Simulation summary

With optB88-vdW//r²SCAN+rVV10, we obtain for the reaction Hf(NMe2)4 → C8H23HfN4* + H* (by C-H scission; Hf(NMe2)4 = tetrakis(dimethylamido)hafnium) on bare WC(0001), ending in W (0.88 nm² cell) (remark: r2SCAN+rVV10 missed its lab check on barriers; crowded by its periodic images) a surface reaction barrier starting from the adsorbed state of 0.65 eV and a transition-state level, with the zero of energy at the separated reactants of -2.95 eV.

With optB88-vdW//r²SCAN+rVV10, we obtain for the reaction N-H* + HfCp2Cl2 → N-Hf(C5H5)2Cl* + HCl (HfCp2Cl2 = dichlorobis(cyclopentadienyl)hafnium) on NH2/NH3-terminated AlN(0001), with NH2 on 3/4 and NH3 on 1/4 of the topmost Al atoms (1.00 nm² cell) (remark: r2SCAN+rVV10 missed its lab check on barriers; a higher saddle may lie on the way; the polar slab has an unscreened field) a surface reaction barrier starting from the adsorbed state of 1.80 eV and a transition-state level, with the zero of energy at the separated reactants of 0.92 eV.

With RPBE//r²SCAN+rVV10, we obtain for the etch step (*Ge)(*GeH)(*Si)SiH + HCl(g) → (*GeH)(*Si)SiHCl + *GeH (HCl breaking the Si-Ge back bond) on Si0.5Ge0.5(100)-2×1 with one H saturating the dangling bond of each dimer atom (at the Si that starts bonded to H at 1.49, Si at 2.36, Ge at 2.40 and Ge at 2.45 Å, whose 2.40 Å bond breaks, 1.22 nm² cell) (remark: r2SCAN+rVV10 missed its lab check on barriers; a lower path may exist; one random arrangement of the alloy) an E_act (adsorbed reactants → TS) of 1.59 eV, a transition-state energy minus the sum of the isolated reactant energies of 1.73 eV, a backward activation energy E_a,b of 1.36 eV and an overall reaction barrier, taken as the greatest climb from any state to one after it of 1.73 eV.

With HSE06-D3(BJ)//r²SCAN+rVV10, we obtain for the reaction AsH3(g) → AsH2* + H* (dissociative adsorption) at the two atoms of one dimer (bare Si and bare Si) on clean Si(001) 2×1 (2.36 nm² cell) (remark: r2SCAN+rVV10 missed its lab check on barriers) a barrier height referenced to the adsorbed state of 0.65 eV, a ΔE‡ measured from the infinitely separated reactants of -0.55 eV and a ΔE‡_rev of 2.05 eV.

With rev-vdW-DF2//r²SCAN+rVV10, we obtain for the etch step (*O)3SiF + NH3(g) → (*O)2SiF(NH2) + *OH (NH3 breaking the Si-O back bond) on low-cristobalite SiO2(101) carrying 4.9 single silanol (≡Si–OH) sites per nm² (1.63 nm² cell) (remark: r2SCAN+rVV10 missed its lab check on barriers; a higher saddle may lie on the way) an E_act (adsorbed reactants → TS) of 1.69 eV, a transition-state energy minus the sum of the isolated reactant energies of 0.90 eV and a backward activation energy E_a,b of 0.63 eV.

Calculations on the reaction SiH3Me → SiH2Me* + H* (SiH3Me = methylsilane) on amorphous HfO2 with 6.7 OH/nm² (1.19 nm² cell) with rev-vdW-DF2//r²SCAN+rVV10 (remark: r2SCAN+rVV10 missed its lab check on barriers; one patch of a glass that a learned potential made) yield a surface reaction barrier starting from the adsorbed state of 0.95 eV and a transition-state level, with the zero of energy at the separated reactants of 0.46 eV.

With r²SCAN+rVV10, we obtain for the reaction Cl(g) + H* → HCl(g) (abstraction by a radical) at a surface Ge atom next to Ge on H-covered Si(001)-2×1 (2.36 nm² cell) (remark: this method missed its lab check on barriers; no saddle was found) a reaction barrier referenced to the starting point of the path of 0.00 eV and a maximum uphill energy along the full pathway through desorption, from any state to any later one of 0.22 eV.

Calculations on the reaction SiHCl3(g) → SiHCl2* + Cl* (dissociative adsorption; SiHCl2 goes to the C atom and Cl to the Si atom) at the two atoms of one dimer (bare Si and bare C) on otherwise H-terminated Si(001)-(2×1) (2.36 nm² cell) with HSE06-D3(BJ)//r²SCAN+rVV10 (remark: r2SCAN+rVV10 missed its lab check on barriers) yield a barrier height referenced to the adsorbed state of 0.14 eV, a ΔE‡ measured from the infinitely separated reactants of -0.42 eV, a ΔE‡_rev of 2.41 eV and an effective energy barrier (largest climb from any state to any later state on the path) of 0.14 eV.